Relaxed structures from a DFT study of interstitial H near the interface of SiO2 on the polar faces of Al0.25Ga0.75N

They can include metastable forms and reference structures, such as a clean host or a free molecule. Learned potentials proposed many of the starting structures, and made any amorphous part.

A periodic cell (Al40Ga118H13N150O146Si66, net moment 1 μB), relaxed in HSE06:
533
Lattice="11.0371 11.4701 0 -11.9201 11.4701 0 0.8757 -0.6175 24.9292" pbc="T T T"
N -2.978 7.176 0.494
N 2.32 8.836 0.457
N -3.395 18.683 0.519
N 1.856 20.304 0.451
N -6.853 11.061 0.575
N 4.633 11.079 0.612
N -2.056 4.167 0.702
N 0.189 6.44 0.722
N -6.058 7.928 0.695
N 5.43 7.96 0.726
N -2.515 15.636 0.717
N 2.852 17.181 0.74
N -0.278 17.911 0.733
N 3.318 5.745 0.8
N -0.716 9.562 0.845
N -3.701 10.332 0.839
N -4.696 13.401 0.843
N 5.805 16.365 0.757
N -1.097 1.148 0.948
N 1.062 3.398 0.874
N 7.795 10.342 0.873
N -10.033 11.885 0.878
N 1.449 11.881 0.875
N -1.545 12.604 0.939
N 6.793 13.386 0.887
N -7.753 14.192 0.905
N 0.599 14.858 0.864
N -1.153 21.05 0.866
N 3.698 14.168 0.964
N -5.627 16.5 0.968
Ga -1.172 7.706 1.226
Ga -7.384 9.302 1.213
Ga 4.103 9.322 1.235
Ga -3.441 5.41 1.259
Ga 1.932 7.042 1.297
Ga -4.257 8.517 1.301
Ga 7.233 8.534 1.337
Al -10.412 10.068 1.296
Al 1.062 10.062 1.285
Ga -5.131 11.575 1.328
Ga -8.158 12.342 1.278
Ga 3.308 12.325 1.328
Ga -3.805 16.931 1.335
Ga 1.483 18.502 1.278
Ga -1.601 19.202 1.257
Ga -2.456 2.406 1.423
Ga 2.817 3.981 1.45
Ga -0.304 4.7 1.36
Al -1.993 10.854 1.43
Ga 6.36 11.57 1.372
Ga -2.907 13.868 1.413
Ga 2.35 15.441 1.443
Ga -0.757 16.162 1.358
Al 4.58 17.642 1.385
Al 0.606 1.662 1.47
Al 4.998 6.263 1.487
Al 9.5 10.871 1.458
Al 0.155 13.12 1.465
Ga 5.472 14.647 1.512
Ga -5.993 14.682 1.463
N -3.436 5.457 3.248
N -1.196 7.724 3.209
N -7.365 9.237 3.217
N 4.115 9.243 3.241
N 1.11 9.988 3.204
N -1.63 19.206 3.234
N 0.675 21.463 3.211
N 0.639 1.654 3.332
N -0.297 4.698 3.302
N 1.978 7.027 3.282
N -4.313 8.493 3.251
N 7.172 8.5 3.284
N -2.03 10.798 3.305
N 9.457 10.807 3.328
N -5.139 11.576 3.284
N 6.341 11.571 3.32
N -8.179 12.347 3.264
N 3.291 12.335 3.298
N 0.192 13.118 3.327
N -0.738 16.166 3.302
N -3.852 16.944 3.3
N 4.571 17.694 3.284
N 1.539 18.491 3.265
N 2.825 4.008 3.379
N 5.01 6.254 3.357
N -2.939 13.885 3.356
N 8.542 13.886 3.364
N -5.997 14.702 3.391
N 5.474 14.684 3.423
N 2.373 15.473 3.373
Ga -1.141 1.137 3.939
Ga -2.077 4.221 3.933
Al 3.264 5.763 3.94
Ga 0.171 6.492 3.885
Ga -2.959 7.232 3.889
Al -6.048 7.997 3.86
Al 5.435 8.02 3.909
Al 2.392 8.771 3.899
Ga -0.691 9.505 3.857
Ga -3.817 10.286 3.903
Ga 7.672 10.292 3.933
Ga -6.897 11.035 3.901
Ga 4.581 11.035 3.932
Ga -9.949 11.812 3.871
Ga 1.514 11.803 3.881
Ga -1.592 12.596 3.925
Ga -7.775 14.138 3.943
Ga -2.51 15.683 3.949
Al -5.584 16.464 3.942
Al 5.886 16.455 3.925
Al 2.827 17.226 3.914
Ga -0.266 17.959 3.886
Ga -3.387 18.718 3.929
Al 1.954 20.237 3.886
Ga -1.122 20.986 3.875
Ga 1.045 3.445 3.955
Ga -4.708 13.36 3.958
Ga 6.778 13.356 3.979
Ga 3.688 14.133 3.956
Ga 0.597 14.909 3.955
N 3.238 5.765 5.836
N -2.948 7.256 5.843
N -6.056 8.034 5.772
N 5.427 8.045 5.809
N 2.413 8.75 5.824
N -0.697 9.519 5.807
N -9.968 11.821 5.818
N 1.504 11.817 5.826
N -5.584 16.453 5.832
N 5.892 16.452 5.819
N 2.799 17.233 5.816
N 1.972 20.217 5.812
N -1.133 20.993 5.821
N 1.005 3.452 5.884
N -2.029 4.224 5.878
N 0.193 6.461 5.858
N -3.85 10.318 5.863
N 7.634 10.322 5.888
N -6.873 11.018 5.87
N 4.606 11.02 5.896
N -1.594 12.588 5.861
N 9.889 12.592 5.872
N -4.723 13.319 5.896
N 6.759 13.319 5.913
N -7.793 14.129 5.884
N 3.68 14.127 5.894
N 0.561 14.919 5.884
N -2.468 15.689 5.889
N -0.247 17.929 5.859
N -3.385 18.733 5.875
Al 1.932 6.993 6.432
Al -7.326 9.264 6.44
Ga -2.042 10.786 6.439
Al 1.495 18.46 6.423
Ga 0.629 1.629 6.472
Ga 2.791 3.964 6.459
Al -0.286 4.704 6.456
Ga -3.392 5.474 6.514
Ga 5.02 6.259 6.51
Ga -1.17 7.752 6.457
Ga -4.297 8.516 6.486
Ga 7.187 8.523 6.517
Al 4.149 9.268 6.465
Ga 1.06 10.041 6.456
Ga 9.443 10.791 6.455
Al -5.149 11.566 6.472
Al 6.332 11.568 6.492
Ga -8.21 12.32 6.473
Ga 3.262 12.32 6.483
Ga 0.18 13.097 6.471
Ga -2.932 13.871 6.455
Ga 8.55 13.877 6.46
Ga -6.013 14.665 6.491
Ga 5.463 14.667 6.491
Ga 2.346 15.436 6.457
Al -0.726 16.173 6.461
Ga -3.829 16.944 6.526
Ga 4.577 17.727 6.496
Ga -1.602 19.225 6.472
Ga 0.627 21.515 6.453
N -0.288 4.673 8.339
N 1.935 6.969 8.334
N -0.729 16.143 8.343
N 1.496 18.437 8.325
N 0.659 1.582 8.415
N 2.818 3.924 8.392
N -1.196 7.777 8.403
N -7.291 9.238 8.354
N 4.184 9.24 8.375
N -10.403 10.102 8.418
N 1.071 10.101 8.421
N -2.034 10.771 8.376
N 9.448 10.773 8.39
N -5.154 11.584 8.37
N 6.325 11.584 8.387
N -8.24 12.361 8.427
N 3.236 12.361 8.437
N 0.213 13.052 8.415
N -2.938 13.858 8.374
N 8.543 13.86 8.378
N -6.047 14.704 8.443
N 5.43 14.704 8.443
N 2.375 15.395 8.391
N -1.633 19.248 8.416
N -3.437 5.45 8.465
N -6.411 6.252 8.489
N 5.068 6.254 8.502
N -4.338 8.487 8.452
N 7.142 8.49 8.477
N -3.877 16.921 8.477
Ga 0.121 6.468 8.937
Ga 2.387 8.77 8.917
Al -7.796 14.151 8.935
Al 3.681 14.152 8.938
Ga -0.316 17.938 8.941
Ga 1.949 20.238 8.903
Ga 1.039 3.395 9.034
Ga -2.056 4.171 9.014
Ga 3.284 5.689 9.028
Ga -3.815 10.288 8.988
Ga 7.667 10.291 9.007
Ga -6.911 11.047 9.015
Ga 4.567 11.049 9.03
Al -9.955 11.846 9.045
Al 1.52 11.845 9.046
Ga -1.606 12.575 8.965
Ga 9.877 12.578 8.971
Ga -4.707 13.384 9.016
Ga 6.773 13.386 9.022
Ga 0.597 14.865 9.035
Ga -2.498 15.639 9.016
Ga 2.844 17.159 9.024
Ga -2.959 7.245 9.096
Al -6.049 8.013 9.139
Ga -0.697 9.543 9.07
Al -5.593 16.428 9.137
Al 5.885 16.428 9.13
Ga -3.397 18.716 9.111
Ga -1.131 21.015 9.079
Al 5.429 8.015 9.157
N -7.829 14.198 10.769
N 3.649 14.199 10.774
N 1.925 20.162 10.835
N -2.041 4.107 10.923
N 0.159 6.49 10.861
N 2.363 8.694 10.851
N -3.781 10.293 10.905
N 7.701 10.296 10.923
N -1.617 12.588 10.867
N 9.864 12.589 10.872
N -2.482 15.576 10.925
N -0.278 17.959 10.865
N 0.996 3.311 10.978
N 3.207 5.727 11.011
N -2.939 7.244 11.035
N -6.945 11.024 11.003
N 4.534 11.026 11.016
N -9.921 11.861 10.996
N 1.555 11.861 10.997
N -4.664 13.386 10.966
N 6.816 13.388 10.971
N 0.554 14.781 10.979
N 2.768 17.196 11.007
N -6.131 8.078 11.132
N 5.347 8.082 11.146
N -0.648 9.581 11.069
N -5.604 16.403 11.098
N 5.877 16.404 11.09
N -3.378 18.714 11.051
N -1.083 21.052 11.077
Al 1.88 6.958 11.162
Al 1.444 18.428 11.159
Ga -0.278 4.674 11.517
Ga -2.043 10.833 11.527
Ga 9.441 10.834 11.537
Ga -5.124 11.582 11.504
Ga 6.356 11.586 11.518
Ga -8.112 12.473 11.494
Ga 3.364 12.474 11.496
Al 0.109 13.011 11.548
Al -2.895 13.84 11.542
Al 8.585 13.841 11.543
Ga -0.719 16.144 11.519
Al 0.553 1.54 11.552
Ga 2.752 3.894 11.639
Al -7.532 9.334 11.636
Ga -10.292 10.051 11.567
Ga 1.178 10.053 11.562
Ga -6.098 14.551 11.566
Ga 5.381 14.554 11.57
Ga 2.31 15.366 11.642
Ga -3.315 5.409 11.652
Ga -1.144 7.74 11.732
Ga -4.256 8.542 11.665
Ga 7.223 8.544 11.682
Al 3.945 9.338 11.657
Ga -3.757 16.876 11.659
Ga -1.579 19.211 11.739
Ga 4.974 6.22 11.796
Ga 4.535 17.686 11.792
O -6.865 13.442 13.018
O 4.623 13.454 13.025
O -8.814 9.717 13.092
O 2.686 9.722 13.113
O 0.233 0.945 13.165
H 2.809 3.781 13.162
O -0.209 12.411 13.16
O -2.606 13.599 13.232
O 8.873 13.602 13.233
H 2.362 15.26 13.165
O -0.106 5.138 13.255
H -0.941 7.851 13.251
O -4.987 11.394 13.273
O 6.492 11.402 13.287
O -0.554 16.61 13.258
H -1.373 19.322 13.259
O -2.794 5.251 13.369
O -3.949 8.914 13.431
O 7.524 8.92 13.449
O -3.241 16.7 13.377
O 4.969 6.058 13.624
O 4.534 17.498 13.619
O -2.4 11.037 13.709
O 9.079 11.04 13.718
Si -1.625 12.545 13.936
Si 9.853 12.549 13.941
Si -3.982 10.404 14.015
Si 7.495 10.412 14.031
Si -1.409 5.227 14.182
Si -1.854 16.692 14.188
Si -6.74 13.719 14.63
Si 4.749 13.728 14.638
O 2.825 19.141 14.615
O 3.247 7.681 14.658
Si -8.496 9.247 14.664
Si 2.995 9.264 14.691
O -5.57 14.861 14.77
O 5.924 14.865 14.78
O -7.116 10.026 14.899
O 4.386 10.02 14.929
Si 4.122 6.343 14.962
Si 3.69 17.804 14.955
O -8.213 14.156 15.136
O 3.274 14.165 15.14
O -1.334 3.99 15.214
O 2.987 5.203 15.214
O -1.402 6.535 15.172
O -1.764 15.459 15.223
O 2.55 16.675 15.234
O -1.86 18.003 15.174
O -0.86 1.447 15.477
O -4.569 10.459 15.532
O -6.333 12.459 15.541
O -1.296 12.912 15.471
O 6.918 10.476 15.552
O 5.149 12.468 15.552
O 1.137 3.22 15.667
O 0.704 14.686 15.689
Si 2.669 3.729 15.8
O -9.637 9.489 15.784
O 1.87 9.544 15.82
Si -6.115 10.89 15.826
Si 2.237 15.198 15.818
O -3.742 5.565 15.893
Si 5.371 10.904 15.854
O -4.2 17.027 15.889
Si -0.426 2.939 15.999
Si -0.862 14.4 16.004
Si -4.825 15.514 16.062
Si 6.666 15.523 16.071
O 5.02 6.543 16.337
O -6.448 6.553 16.328
Si -2.547 6.641 16.287
Si -3.01 18.106 16.285
O -2.855 8.236 16.527
O 8.585 8.228 16.521
O -1.044 21.062 16.632
O -0.574 9.631 16.651
O -3.802 14.452 16.72
O 7.682 14.461 16.74
O -6.014 15.705 17.149
Si 0.485 20.787 17.128
Si 0.954 9.379 17.165
O 5.473 15.719 17.152
Si 9.43 9.35 17.345
O -6.575 10.524 17.319
O 2.947 3.78 17.368
Si -2.023 9.365 17.352
O 4.9 10.558 17.352
O 2.523 15.24 17.385
O -0.867 3.04 17.565
O -2.899 10.706 17.627
O 8.59 10.711 17.63
O -1.319 14.485 17.567
Si 5.565 5.729 17.664
O -2.031 6.147 17.74
Si 5.13 17.214 17.663
O -2.49 17.617 17.739
O 1.073 7.922 17.915
O 0.587 19.33 17.877
Si -2.419 2.944 18.072
Si -2.876 14.399 18.058
O -10.074 10.448 18.199
O 1.413 10.522 18.239
O 6.891 6.242 18.494
O -4.577 6.253 18.491
Si 3.103 4.582 18.735
O 4.366 5.598 18.73
Si 2.674 16.054 18.747
O 3.926 17.087 18.723
O -1.613 8.896 18.85
O -2.095 20.332 18.841
Si -3.066 5.752 18.921
Si -6.573 10.96 18.87
Si 4.927 10.996 18.905
O -3.085 13.024 18.855
O 8.436 13.032 18.865
Si -3.52 17.209 18.92
O 1.806 5.517 18.977
Si -3.482 11.473 18.952
Si 8.019 11.486 18.958
O -7.472 12.307 19.044
O -3.361 15.597 19.05
O 1.365 16.973 18.984
O -2.91 4.14 19.065
O 4.035 12.339 19.109
O -5.054 11.356 19.181
O 6.448 11.391 19.18
Si 1.373 7.047 19.275
Si 0.898 18.494 19.26
O -7.071 9.67 19.733
Si -10.27 11.04 19.703
O 2.021 1.137 19.817
O 3.365 3.379 19.773
O 4.442 9.714 19.791
Si 1.233 11.07 19.768
O 2.94 14.874 19.804
O 2.609 7.778 20.012
O 1.662 12.613 19.987
Si -8.415 13.255 19.979
O 2.1 19.275 19.993
O 11.168 10.801 20.149
Si 3.142 13.299 20.079
Si -1.539 9.826 20.183
Si 9.919 9.794 20.17
O -0.3 10.85 20.189
O -2.583 6.473 20.276
O 0.087 6.885 20.267
O -2.835 10.768 20.26
O 8.643 10.758 20.265
O -3.044 17.913 20.288
O -0.385 18.317 20.256
Si -8.242 9.083 20.697
Si 3.267 9.075 20.715
O 2.129 10.218 20.805
O -9.339 10.272 20.776
Si -1.308 7.11 21.049
Si -1.768 18.556 21.052
O -1.458 8.701 21.319
O -1.912 20.148 21.311
O -7.75 13.201 21.439
O 3.915 13.346 21.492
O -6.324 10.984 22.047
O 5.364 11.214 22.112
O -7.892 8.602 22.216
O 3.653 8.633 22.237
Si -6.791 12.449 22.468
Ga -4.895 14.948 22.547
O -1.395 6.448 22.553
Si 4.82 12.632 22.6
O -1.847 17.919 22.57
O -5.512 13.232 23.021
O -5.331 8.598 23.157
O 6.132 8.635 23.219
O 0.043 4.29 23.31
O 1.618 7.266 23.262
O 4.905 15.651 23.259
O -0.516 15.776 23.314
O 1.084 18.767 23.283
O -1.257 1.943 23.391
O -2.673 4.125 23.416
O 2.874 4.628 23.413
O -4.082 6.233 23.414
O -1.697 13.383 23.401
O 6.013 13.422 23.368
O 2.3 16.16 23.378
O -4.475 17.754 23.448
O 1.553 0.876 23.521
O 4.758 6.527 23.532
Ga -5.478 10.336 23.501
O -3.74 10.876 23.542
O 1.12 12.326 23.514
O -3.27 15.435 23.506
O -2.748 8.313 23.584
Si 2.728 8.366 23.56
O 8.76 8.364 23.593
O -1.153 10.349 23.633
Ga 6.032 10.379 23.552
O 10.348 10.372 23.645
O 7.77 10.923 23.605
O -6.369 15.544 23.61
O 4.229 18.064 23.56
Si 2.237 19.831 23.553
Ga 1.302 5.52 23.706
Si -2.523 6.726 23.681
O -9.479 9.849 23.681
O 2.038 9.851 23.684
O -7.8 12.091 23.743
O 3.699 12.13 23.741
Ga 6.589 15.201 23.734
Ga 0.728 17.021 23.705
Si -2.942 18.256 23.712
Si -1.239 3.483 23.815
Si -1.774 14.925 23.825
Ga -0.191 0.613 23.896
Si 4.324 5.007 23.938
Si -5.332 7.211 23.851
Si 6.18 7.225 23.876
Ga -0.627 12.056 23.888
Si 3.754 16.534 23.869
Si -2.625 9.846 23.997
Si 8.88 9.884 24.035
Si 2.296 11.406 24.046
Si -9.214 11.396 24.052
H -3.836 12.781 24.748
H 1.974 2.763 24.78
H 0.105 9.045 24.756
H 7.631 12.735 24.793
H -6.804 13.668 24.82
H 1.504 14.227 24.77
H -0.334 20.528 24.777
H 4.664 13.59 24.881
H -4.798 15.882 24.879
